r2SCANh predicts that MoBr₂Cl in No. 59 has a band gap by r2SCANh of 3.16 eV and an excess of the least direct gap over the band gap by r2SCANh of 0.00 eV.
r2SCANh predicts that CaCrF₅ in No. 15 has a band gap by r2SCANh of 4.44 eV and an excess of the least direct gap over the band gap by r2SCANh of 0.00 eV.